At the rev-vdW-DF2 level, CH3NH2 on the (111) surface of platinum shows a shortest bond from adsorbate N to surface Pt of 2.12 Å, a C-H bond length within the adsorbate of 1.10 Å, a C-N bond length within the adsorbate of 1.48 Å and a N-H bond length within the adsorbate of 1.03 Å.